Calculated properties

Compound; Symmetry; Functional; Result
AgCuAl4; I422; PW91; density of states within about 0.2 eV of the Fermi energy 0.348 states/eV per atom
Mn3TeO6 (manganese orthotellurate); R3; MACE-MPA-0 (machine-learned potential); "C44 36.25 GPa; VRH Poisson's ratio 0.359; vL (polycrystal) 6.153 km s⁻¹; polycrystalline transverse sound velocity 2.888 km s⁻¹; θD from elastic constants 418.5 K"